First-principles data

With dielectric-dependent r²SCAN hybrid on r²SCAN geometries, we obtain for H_i at the interstitial-type Frank partial in Si (space group Fd-3m) (Burgers vector 1/3⟨111⟩, line along ⟨110⟩, fault plane (111), core structure: 5/7 ring, with every atom fourfold, one defect per 15.4 Å of line) (remark: the same calculation in r2SCAN missed its lab check) a binding energy to the dislocation (positive = attractive) for a mid-gap Fermi level, charge state 0 at the core and +1 in the bulk of 0.82 eV.